Calculated properties

Crystal & System & Method & Remark & Total spin magnetic moment [μB] \\
\hline
one Cl atom on free-standing monolayer h-BN with a Stone-Wales defect & the relaxed defect's two sides differ, and one is called the upper, where it lands from above & RPBE-D3(0) on r²SCAN+rVV10 geometries & bonds of the sheet break open; new bonds form within the sheet; the atom heals the defect & 1 \\